Simulation summary

| Crystal | Case | Theory | Remark | Result |
|---|---|---|---|---|
| formation of Ru(C6H6)* and chd* from Ru(C6H6)(chd)* on the Ru(10-11) facet | chd: 1,3-cyclohexadiene | r2SCAN+rVV10//rev-vdW-DF2 | this method puts whole depositions too far uphill; an adsorbate's ring lies on the surface, and has nearly left its metal | reaction energy at infinite separation of the adsorbed species -3.39 eV |
| Mo(110) (clean surface) | N atom (bonded to 2 C and Zr, and to Mo of the surface; one of 3 alike) of intact adsorbed ZrCp(NMe2)3, adsorbed at an areal density of 0.89/nm² | RPBE ΔSCF on r2SCAN+rVV10 geometries | not checked against measurements | core-level N 1s binding-energy shift (relative to N bonded to 2 C and Zr in gaseous ZrCp(NMe2)3, a mean over 3 such atoms, after adding the adsorbate-free surface's work function) 0.52 eV |